{"compound": "interstitial boron just below the rhodium (111) surface", "system": "1.8 B atoms/nm², lowest-energy site 2.15–4.3 Å below the surface", "method": "BEEF-vdW on rescaled rev-vdW-DF2 geometries", "remark": "the same calculation in rev-vdW-DF2 missed its lab check on pure metals", "absorption energy of B relative to BH3(g) − 3/2 H2(g) (negative = exothermic) [eV]": -1.11, "E − E(B on surface) [eV]": -0.09}